Computed values

| crystal | space group | case | method | result |
|---|---|---|---|---|
| V3WAl2C2 | P3m1 | - | r2SCAN+rVV10 | net moment 0.00 μB per atom |
| Ca3(BO3)P | P63/mmc | temperature: 300, mass of: Ca, mass: 87.6 | Boltzmann equation in r2SCAN+rVV10, with Ca's mass set to 87.6 | mean lattice thermal conductivity at 300 K by the Boltzmann equation in r2SCAN, with one element's mass changed 2.90 W/(m K); lattice thermal conductivity in its best direction at 300 K by the Boltzmann equation in r2SCAN, with one element's mass changed 3.29 W/(m K); lattice thermal conductivity in its worst direction at 300 K by the Boltzmann equation in r2SCAN, with one element's mass changed 2.71 W/(m K); ratio of the best direction's lattice thermal conductivity to the worst's at 300 K by the Boltzmann equation in r2SCAN, with one element's mass changed 1.21; mean lattice thermal conductivity with one isotope of each element at 300 K by the Boltzmann equation in r2SCAN, with one element's mass changed 2.97 W/(m K); mean width of the phonons, as a share of their frequency, at 300 K by the Boltzmann equation in r2SCAN, with one element's mass changed 2.92 % |